Calculated properties

Ti at the Σ7(321)[-111] symmetric tilt GB in fcc Ir, substituting for Ir, 3.62 solute atoms per nm² by PBEsol with spin–orbit coupling + Landauer transport (remark: the same calculation in r2SCAN missed its lab check on pure metals' clean boundaries; the solute hardly binds there; the solute's site lies off the boundary plane; may not be converged) => solute-induced increase in specific grain boundary resistance 0.135 fΩ m², RA 0.878 fΩ m², mean electron reflectance 62.7 %, conductance per area from the Landauer formula 0.7133 ×10¹⁵ S/m²